First-principles data

[HSE06 hybrid DFT] ordered Cs0.5Rb0.5Te (#26), +1% (001) biaxial strain (remark: without LO-TO splitting): top zone-centre optical mode = 177 cm⁻¹
[HSE06+D3] SnAs2O6F2 (P-3m1): volume per atom = 14.9 Å3/atom